Calculated properties

Formula, Symmetry, Method, Ratio of absorption cross-section to particle volume for a small sphere suspended in water at wavelengths of 400 to 700 nm [μm²/μm³], Ratio of absorption cross-section to particle volume for a small sphere suspended in water at wavelengths of 700 to 1350 nm [μm²/μm³]
Au2 Mg3 Zn9, "Immm, no. 71", r2SCAN, 11, 2.5
CaMg14Zr, P4/mmm, r2SCAN, 11, 2.8
Nb2 Ni1 S2 Se4, "C2/m, no. 12", r2SCAN+rVV10, 10, 4.6
AuGaTe2, Ibam, r2SCAN+rVV10, 5.9, 0.51
Fe1 Zr1, "Pm-3m, no. 221", r2SCAN, 11, 4.0
Co3 Cr1 Mn4, "P4/mmm, no. 123", r2SCAN, 10, 5.1
Mo1 Nb1 Ta1, "I4mm, no. 107", r2SCAN, 11, 4.3
Ag2 Pd3 Y2, "C2/m, no. 12", r2SCAN, 18, 8.0
Co1 Ge1 Zn1, "P4_2/mmc, no. 131", r2SCAN, 15, 11
Ni2 Pt1 Sn6, "P-31m, no. 162", r2SCAN, 12, 3.5
Rh2 Ti3 Zr1, "P4mm, no. 99", r2SCAN, 12, 3.9
Bi1 Sn3 Te4 Y8, "R-3m, no. 166", r2SCAN+rVV10, 15, 5.3
In2 Pt3 Sn1, "Cmcm, no. 63", r2SCAN, 19, 6.6
CoMnTe, F-43m, r2SCAN, 10, 5.7
Sr2Ag3Au, Fmmm, r2SCAN, 30, 10
Ag8 Al3 Sr3, "C2/m, no. 12", r2SCAN, 26, 4.8
Ag1 Cu1 Sr2, "Amm2, no. 38", r2SCAN, 40, 7.5
Ga1 Mg1 Rh2, "P4/mmm, no. 123", r2SCAN, 19, 7.2
In3 Se8 Ti1 Y3, "R-3m, no. 166", r2SCAN+rVV10, 5.9, 4.1
Cu1 Mg2 Y2, "Ibam, no. 72", r2SCAN, 19, 4.8
Ge4 In1 Ni2 Y4, "C2/m, no. 12", r2SCAN, 14, 4.9
Co1 Ge1 La2, "P2_1/m, no. 11", r2SCAN, 15, 5.2
Al1 Mn1 Os2, "Fm-3m, no. 225", r2SCAN, 7.8, 2.9
La2CuGe3, Fmmm, r2SCAN, 14, 4.6